Simulation summary

At the BEEF-vdW level, Ca₄Ba₃(001) in No. 139 (15.5 Å thick) shows an average DOS within approximately ±0.2 eV of the Fermi level of 1.598 states/eV per atom. According to HSE, Ru₃Ti₅ in No. 123 has an average DOS within approximately ±0.2 eV of the Fermi level of 0.521 states/eV per atom.